Calculated properties

bare Ta(110), surface Ta atom (bonded to 10 Ta, and to 2 C and Mg of the adsorbate; 0.3 Å above the adsorbate-free surface's top heavy atom; one of 3 alike) beside reacted MgCp2 (split into C10H8Mg (on Ta) and 2 × H (on Ta)), coverage 0.81 per nm² | r²SCAN+rVV10 (remark: other products may be lower) | length of the shortest tantalum–tantalum bond 2.82 Å | longest Ta–Ta bond length 3.47 Å | min. Ta-C bond length (C in adsorbate) 2.33 Å | longest surface–adsorbate Ta–C bond 2.58 Å | surface–adsorbate Ta–Mg bond length 3.47 Å